Simulation summary

1. ZrTaCSi (R3m): MACE-MPA-0 (machine-learned potential) lowest zone-centre optic mode frequency (negative when imaginary) 100.2 cm^-1
2. CsBa2PI2 (P-6m2), +1.12% shear strain between [0001] and [11-20]: MACE-MPA-0 (machine-learned potential) lowest zone-centre optic mode frequency (negative when imaginary) 21.04 cm^-1
3. L12 Ag3Au (Pm-3m): WC lowest zone-centre optic mode frequency (negative when imaginary) 112.9 cm^-1
4. LiAlSn2O6 (R3): SevenNet-l3i5 (machine-learned potential) lowest zone-centre optic mode frequency (negative when imaginary) 144.5 cm^-1
5. HfSiS (P4/nmm), +2% biaxial strain in the (001) plane: PBE lowest zone-centre optic mode frequency (negative when imaginary) 90.50 cm^-1
6. β-Ge3N4 (P63/m), +3% biaxial strain in the (0001) plane, other dimensions held: PBEsol lowest zone-centre optic mode frequency (negative when imaginary) 105.9 cm^-1, direction-averaged optical dielectric constant 5.531
7. Ga3Sn (Cm): PBEsol lowest zone-centre optic mode frequency (negative when imaginary) 48.70 cm^-1
8. BaCaTi2O6 (Fm-3m): PET-OMAD-S (machine-learned potential) lowest zone-centre optic mode frequency (negative when imaginary) -142.6 cm^-1
9. Sn2Zn3O5 (Imm2): SevenNet-l3i5 (machine-learned potential) lowest zone-centre optic mode frequency (negative when imaginary) 32.96 cm^-1
10. BAs, 2D form: LDA lowest zone-centre optic mode frequency (negative when imaginary) 213.7 cm^-1
11. Y2O3 (C2/m), on the lattice of La2O3: PBEsol lowest zone-centre optic mode frequency (negative when imaginary) -71.93 cm^-1, direction-averaged optical dielectric constant 4.498, static refractive index n(0) averaged over directions 2.121; vs experimental value: unstrained Y2O3 (Ia-3): electronic permittivity 3.72 (square of refractive index); unstrained Y2O3 (cubic, Ia-3): refractive index 1.93 (at 589 nm)
12. Cu2AsF (P-4m2): PBE lowest zone-centre optic mode frequency (negative when imaginary) 28.78 cm^-1